Simulation summary

We ran PBE+D3(BJ) on SnPbSr2F8 (space group P4mm) (on the lattice of Ba2PbSnF8) and found that its hole effective mass (harmonic mean over directions) is 2.041 m_e.

When Mn3MgNa2O8 (space group R-3m) is calculated with LDA+U, the hole effective mass (harmonic mean over directions) is 3.063 m_e and the max. atomic spin moment ms is 3.123 μB.

We ran r2SCAN+rVV10 on AlB3N4 (space group C2/m) (+0.5% biaxial strain in the (001) plane) and found that its hole effective mass (harmonic mean over directions) is 1.287 m_e, its E(ε) − E(0) is 0.910 meV atom⁻¹ and its mean biaxial stress (tension positive) is 3.283 GPa.

We ran DFT-PBE on SnGeSi2O8 (space group C2) (+1% uniaxial strain along [100]) and found that its hole effective mass (harmonic mean over directions) is 3.493 m_e, its E(ε) − E(0) is 0.073 meV atom⁻¹ and its uniaxial stress σ (positive in tension) is 0.297 GPa.